InSbSe [Pbam] by r²SCAN => mass density 5.47 g/cm³, energy above the lowest-energy combination of other phases -15 meV/atom, cohesive energy (E_coh) 2.96 eV/atom
Al2SnTe [I-42d] by r2SCAN+rVV10 => mass density 4.15 g/cm³, energy above the lowest-energy combination of other phases 84 meV/atom, cohesive energy (E_coh) 3.49 eV/atom
Nb5Al3 [I4/mcm] by r²SCAN => mass density 6.58 g/cm³, energy above the lowest-energy combination of other phases 48 meV/atom, cohesive energy (E_coh) 5.68 eV/atom, total density of states (TDOS) at EF 0.55 per eV per atom
1T-TiSeS by r2SCAN+rVV10 => mass density 4.25 g/cm³, energy above the lowest-energy combination of other phases -3 meV/atom, cohesive energy (E_coh) 4.98 eV/atom, total density of states (TDOS) at EF 0.11 per eV per atom
La2Ga2Ge [Cmcm] by r²SCAN => mass density 6.50 g/cm³, energy above the lowest-energy combination of other phases 10 meV/atom, cohesive energy (E_coh) 4.35 eV/atom, total density of states (TDOS) at EF 0.39 per eV per atom
Ge2Te3 [C2/c] by r2SCAN+rVV10 => mass density 5.04 g/cm³, energy above the lowest-energy combination of other phases 43 meV/atom, cohesive energy (E_coh) 3.14 eV/atom
TiV3O9 [P21/c] by r2SCAN+U => mass density 3.40 g/cm³, energy above the lowest-energy combination of other phases 47 meV/atom
Cr3GaC2 [P63/mmc] by r²SCAN => mass density 6.33 g/cm³, energy above the lowest-energy combination of other phases 7 meV/atom, cohesive energy (E_coh) 4.81 eV/atom, total density of states (TDOS) at EF 0.52 per eV per atom
PtAl15W8O48 [C2] by HSE => mass density 7.00 g/cm³, energy above the lowest-energy combination of other phases 91 meV/atom
Hf4AlP [I422] by r²SCAN => mass density 11.39 g/cm³, energy above the lowest-energy combination of other phases -16 meV/atom, cohesive energy (E_coh) 6.16 eV/atom, total density of states (TDOS) at EF 0.34 per eV per atom
RbTlS4 [P4/nbm] by r2SCAN+rVV10 => mass density 4.59 g/cm³, energy above the lowest-energy combination of other phases 47 meV/atom, cohesive energy (E_coh) 3.08 eV/atom, total density of states (TDOS) at EF 0.37 per eV per atom
Zr2V3Ru [P63/mmc] by r²SCAN => mass density 7.32 g/cm³, energy above the lowest-energy combination of other phases 11 meV/atom, cohesive energy (E_coh) 5.55 eV/atom, total density of states (TDOS) at EF 0.74 per eV per atom
ScHf3N4 [C2/m] by r²SCAN => mass density 11.48 g/cm³, energy above the lowest-energy combination of other phases 7 meV/atom, cohesive energy (E_coh) 7.29 eV/atom, total density of states (TDOS) at EF 0.26 per eV per atom
Sr2MgAg2 [C2/c] by r²SCAN => mass density 4.69 g/cm³, energy above the lowest-energy combination of other phases 10 meV/atom, cohesive energy (E_coh) 2.45 eV/atom, total density of states (TDOS) at EF 0.54 per eV per atom
pyrite-type ZnSe2 by GGA-PBEsol => mass density 6.11 g/cm³, energy above the lowest-energy combination of other phases 108 meV/atom
BaThN2 [R-3m] by r2SCAN+rVV10 => mass density 8.37 g/cm³, energy above the lowest-energy combination of other phases 30 meV/atom, cohesive energy (E_coh) 6.01 eV/atom
chalcopyrite BeSiAs2 by r2SCAN+rVV10 => mass density 4.13 g/cm³, energy above the lowest-energy combination of other phases -117 meV/atom, cohesive energy (E_coh) 4.00 eV/atom
Ho2Au3Al4Si2 [Cmmm] by r²SCAN => mass density 8.71 g/cm³, energy above the lowest-energy combination of other phases -22 meV/atom, total density of states (TDOS) at EF 0.27 per eV per atom
ZnMo8O10 [Cc] by r2SCAN+U => mass density 6.83 g/cm³, energy above the lowest-energy combination of other phases 285 meV/atom
Ba3Y4O9 [R-3] by r2SCAN+rVV10 => mass density 5.60 g/cm³, energy above the lowest-energy combination of other phases 25 meV/atom, cohesive energy (E_coh) 6.63 eV/atom
Mg31VO32 [Pm-3m] by r2SCAN0 => mass density 3.74 g/cm³, energy above the lowest-energy combination of other phases 2 meV/atom
Zr33Te31 [Cm], no spin by r²SCAN => mass density 7.29 g/cm³, cohesive energy (E_coh) 4.98 eV/atom, total density of states (TDOS) at EF 0.437 per eV per atom
Hg7Cd4MoTe8S4 [P1] by r2SCAN+rVV10 => mass density 6.92 g/cm³, energy above the lowest-energy combination of other phases 193 meV/atom, cohesive energy (E_coh) 2.26 eV/atom, total density of states (TDOS) at EF 0.06 per eV per atom
HfCl [R-3m] by r²SCAN => mass density 7.85 g/cm³, energy above the lowest-energy combination of other phases -134 meV/atom, cohesive energy (E_coh) 5.31 eV/atom, total density of states (TDOS) at EF 0.17 per eV per atom